Simulation summary

1. Er4WN4 (space group P4/nmm), dilute O solute: r2SCAN E$_{sol}$(O_N) -7.65 eV, solution energy of O on the N site at saturation -0.54 eV, volume change per O atom substituting for N -3.8 Å3
2. Tb$_6$Zr$_6$N$_{11}$ (space group C2/m), dilute O impurity: r2SCAN E$_{sol}$(O_N) -6.61 eV, solution energy of O on the N site at saturation 0.19 eV, volume change per O atom substituting for N -2.1 Å3